{"formula": "Hf2TiNbN4", "sg": "I-4m2", "case": "(100) surface, 6.6 Å film", "xc": "HSE", "electron work function [eV]": 2.2}
{"formula": "Y2TaPd9", "sg": "P4/mmm, tetragonal", "case": "neutral B_i center, 24-atom supercell", "xc": "HSE", "electronic density of states near the Fermi level (within about 0.4 eV) [states/eV per atom]": 0.467}
{"formula": "SrS2O6", "case": "Cl_S center in a sheet, 12.5% Cl-doped", "xc": "HSE", "calculated largest spacing between adjacent energy levels near the Fermi level [eV]": 2.631, "calculated E_LUMO − E_HOMO [eV]": 2.631, "net magnetic moment of the simulation cell (spin only) [Bohr magnetons]": 1, "maximum spin magnetic moment on a single atom [Bohr magnetons]": 0.139}
{"formula": "TbC3O6H3", "sg": "R3m, rhombohedral", "case": "N_O center (3-fold site), 16.7% N-doped", "xc": "HSE", "net magnetic moment of the simulation cell (spin only) [Bohr magnetons]": 7, "maximum spin magnetic moment on a single atom [Bohr magnetons]": 5.934}
{"formula": "BaCu8P4 (100)", "sg": "P-1, triclinic", "case": "5.0 Å slab", "xc": "HSE", "electron work function [eV]": 4.9}
{"formula": "Au3SnBi3", "case": "(10-11) slab, film thickness ~14 Å, plane indexed on the ordered lattice, Pb replacing the outermost Bi atoms", "xc": "HSE", "electronic density of states near the Fermi level (within about 0.2 eV) [states/eV per atom]": 0.341}
{"formula": "Nb2CrRu (110)", "sg": "P4/mmm, tetragonal", "case": "4.4 Å slab", "xc": "r2SCAN+SOC", "electron work function [eV]": 4.4}
{"formula": "Zn2Ga2Al3", "sg": "C2/m", "xc": "r2SCAN-L", "remark": "doubtful: it includes the strain energy of another functional's geometry", "enthalpy of formation [eV atom⁻¹]": 0.1}
{"formula": "TaMoS4", "sg": "Pc, monoclinic", "case": "freestanding sheet, 1L", "xc": "rVV10", "electronic density of states near the Fermi level (within about 0.2 eV) [states/eV per atom]": 0.528}
{"formula": "CsRbPdH4", "sg": "I-4m2, tetragonal", "xc": "TASK", "electron band mass [m₀]": 1.23}
{"formula": "Fe2C", "case": "(010) film, about 10 Å thick, with Ni for the outermost Fe", "xc": "HSE", "electronic density of states near the Fermi level (within about 0.2 eV) [states/eV per atom]": 0.201, "electron spin polarization in an energy window around EF [%]": -10.55, "maximum spin magnetic moment on a single atom [Bohr magnetons]": 2.817}
{"formula": "Y2Ir3Si5", "sg": "C2/c, monoclinic", "case": "Al_Si center (site 1 of 3), on 1 of 20 sublattice sites", "xc": "GGA-PBEsol", "electronic density of states near the Fermi level (within about 0.4 eV) [states/eV per atom]": 0.373}
{"formula": "ZrNb2Fe9", "sg": "R-3m, rhombohedral", "case": "neutral N_i center, relative to the pure elements, supercell of 36 atoms", "xc": "r²SCAN", "remark": "doubtful: it includes the strain energy of another functional's geometry", "ΔEf [eV]": 0.7}
{"formula": "KI2", "sg": "C2/m", "xc": "r²SCAN", "electron band mass [m₀]": 0.82}
{"formula": "TiNbZn2", "sg": "P4/mmm, tetragonal", "xc": "GGA-PBEsol", "electronic density of states near the Fermi level (within about 0.4 eV) [states/eV per atom]": 0.722}
{"formula": "ordered Ba0.75Ca0.25Te", "sg": "P2/c, monoclinic", "case": "neutral Ar_i center, relative to the pure elements, supercell of 32 atoms", "xc": "SOGGA11", "remark": "doubtful: it includes the strain energy of another functional's geometry", "ΔEf [eV]": 3.1}
{"formula": "zircon-type HoVO4", "xc": "r2SCAN-L", "maximum spin magnetic moment on a single atom [Bohr magnetons]": 3.830}
{"formula": "Ti3CoS6", "sg": "R-3", "xc": "mTASK", "electronic density of states near the Fermi level (within about 0.4 eV) [states/eV per atom]": 0.474}
{"formula": "MgVO3", "sg": "Cmcm, orthorhombic", "xc": "PBEsol+SOC", "calculated electronic band gap [eV]": 0.9}
{"formula": "Mg2Zr4In9Pb", "sg": "Cm, monoclinic", "case": "near configuration", "xc": "PET-OMAD-S (machine-learned potential)", "pair interaction energy E_int (negative values indicate attraction) [eV]": -0.013}
{"formula": "Na2MnGeO4", "sg": "Pc, monoclinic", "case": "Sb_Mn center, on 1 of 4 sublattice sites", "xc": "r²SCAN", "net magnetic moment of the simulation cell (spin only) [Bohr magnetons]": 16, "maximum spin magnetic moment on a single atom [Bohr magnetons]": 4.191}
{"formula": "TiRu6Si5", "sg": "C2/m, monoclinic", "case": "neutral V_Ru center (next to 6 Ru, 7 Si and 1 Ti), 36-atom supercell", "xc": "r²SCAN", "electronic density of states near the Fermi level (within about 0.4 eV) [states/eV per atom]": 0.195}
{"formula": "AgGa4Al3 (010)", "sg": "C2/m, monoclinic", "case": "4.3 Å slab", "xc": "GGA-PBEsol", "electron work function [eV]": 4.4}
{"formula": "Sr2Zn5Ge3", "sg": "Cmm2", "case": "Al substituting for Zn (next to 1 Ge and 4 Zn), 1 in 15", "xc": "TM", "remark": "doubtful: it includes the strain energy of another functional's geometry", "substitution energy [eV]": 0.0}